Q: What does r²SCAN give for CaRu4B4 in P42/nmc?
A: The absorption of a small sphere in water (400 to 700 nm) is 13 μm²/μm³ and the absorption of a small sphere in water (700 to 1350 nm) is 4.3 μm²/μm³.

Q: What does r²SCAN+rVV10 give for Y2AgAuS4 in P-6m2?
A: The electron mass (in the ab plane) is 0.92 m_e and the electron mass (along c) is 0.44 m_e.

Task: estimate the r²SCAN result for NiAl6Si2 in P-62m.
Answer: mean Bader charge (Ni) -4.16 e, mean Bader charge (Al) 1.56 e and mean Bader charge (Si) -2.59 e

Q: What does r²SCAN give for La4Mg in I4/mmm?
A: The elastic constant (C11) is 48.4 GPa, the elastic constant (C12) is 7.9 GPa, the elastic constant (C13) is 23.0 GPa, the elastic constant (C33) is 40.4 GPa, the elastic constant (C44) is 30.8 GPa and the elastic constant (C66) is 18.1 GPa.